| compound | space group | system | functional | remark | result |
|---|---|---|---|---|---|
| clean Ir(111) surface | - | gain peak (mostly the antisymmetric deformation of CH3 bonded to C) in the infrared difference spectrum (after less before, reacting groups only, field normal to the surface, 20 cm-1 line width) of the step ZnEt* → Zn* + Et* (earlier: ZnEt2 dissociates at its bond to Et), 1.0 nm² cell | r2SCAN+rVV10 | such values missed their lab check in r2SCAN+rVV10; noisy force constants; the product may have lower forms | harmonic frequency ω 1446 cm^-1 |
| substitutional Se on the site of a threefold N with two Ga and one Al neighbours, near the Si₃N₄/polar Al₀.₂₅Ga₀.₇₅N interface | - | 1.1 Å into the Al0.25Ga0.75N from interface 2, the N face, (000-1), of Al0.25Ga0.75N against Si3N4 | HISS | one site in one model; includes a wider rearrangement of the stack; not checked against measurements | passivation reaction energy (negative if exothermic) exchanging atoms with trigonal Se and N2 molecules (Fermi level at mid-gap of Al0.25Ga0.75N) -3.12 eV |
| rhodium metal | Fm-3m, #225 | in compression along [110], other stresses relaxed | r²SCAN | - | d(Rh–Rh) of the most stretched bond at a compressive strain of 10% 2.696 Å |
| (-111) surface of monoclinic HfO₂, hydroxylated with 2.3 terminal and 2.3 bridging OH groups per nm², after exchange of OH for F at 3.1 per nm² | - | recoil ejection of F from the surface, kick along the outward normal to the F atom, which has 2 F-Hf bonds to the surface and lies 0.81 Å below the highest atom, 1.31 nm² cell at 0 K | r2SCAN molecular dynamics | not checked against measurements | estimated final outward KE of ejected F following a recoil of 8.395 eV 0.58 eV; estimated final outward KE of ejected F following a recoil of 10.14 eV 2.31 eV |